First-principles data

thenardite-type cadmium orthosilicate(001) surface, 5.9 Å film by r2SCAN meta-GGA => surface energy σ 0.93 J m⁻²
WTiCrN₃ (P3m1), V_W[0] defect, 24-atom cell by r2SCAN meta-GGA => electronic density of states near the Fermi level (within about 0.4 eV) 0.608 states/eV per atom
L12 Ni₃Ge by DFT-LDA => electronic density of states near the Fermi level (within about 0.4 eV) 0.684 states/eV per atom
ordered MgSn₀.₅Si₀.₅As₂ (I-4), Ga_Mg defect (site 2 of 2), 1 in 10 by DFT-LDA => calculated largest gap near E_F 0.787 eV, calculated occupied-unoccupied gap 0.000 eV
Mg3Au2Zn2 (Cmmm), neutral H interstitial, 28-atom cell, from the pure elements by r2SCAN+D4 => defect formation enthalpy ΔH_f 0.50 eV
Sn₄CuAu₃ (P-3m1) by DFT (PBEsol) => electronic density of states near the Fermi level (within about 0.4 eV) 0.353 states/eV per atom
T1-pentamolybdenum trisilicide, Al_Si defect (next to 8 Mo and 2 Si), 1 in 18 by r2SCAN meta-GGA => cell length a 9.653 Å, cell parameter along the c axis 4.901 Å, ⟨d⟩ from the doped site to its 10 NNs 2.593 Å, per-atom volume change ΔV/V_0 0.384 %
MnP-type platinum monosilicide, Pb_Si defect, 12.5% Pb by r2SCAN meta-GGA => electronic density of states near the Fermi level (within about 0.4 eV) 0.246 states/eV per atom
eta-carbide-type Cu₂Ti₄O, Zr_Ti defect (6-fold site), 1 in 16 by HSE06 hybrid DFT => substitutional energy 0.41 eV
1T-niobium(IV) sulfide, Se_S defect, 1 in 18 by rVV10 => electronic density of states near the Fermi level (within about 0.4 eV) 0.554 states/eV per atom
Sr4Ga3Ge (Pmm2), neutral Ga vacancy (site 2 of 3), 32-atom cell, from the pure elements by HSE06 hybrid DFT (remark: doubtful: it includes the strain energy of another functional's geometry) => defect formation enthalpy ΔH_f 1.29 eV
RhFeSrAs₂ (I-4m2), Rh_Fe[0] defect, 25-atom cell by HSE06 hybrid DFT => electronic density of states near the Fermi level (within about 0.4 eV) 0.304 states/eV per atom